Calculated properties

Crystal; System; Theory; Remark; O 1s binding energy shift in the initial-state approximation, relative to the O mean in the pristine film [eV]; Initial-state chemical shift of the O 1s XPS binding energy from the same atom's defect-free value [eV]
InGaZnO₄ in the amorphous phase; "O atom (bonded to 1 In, 1 Ga and 1 Zn; 2.93 Å from the defect) at an O vacancy holding two H (charge 0; as two H on metals; the missing O was bonded to 2 Ga and 1 Zn; nearest metals Ga at 1.7 Å, Ga at 1.9 Å, Zn at 2.0 Å, Zn at 3.8 Å and In at 3.9 Å)"; r²SCAN; "not checked against measurements; a learned potential made the glass; with the core hole its sign may differ"; -0.08; 0.10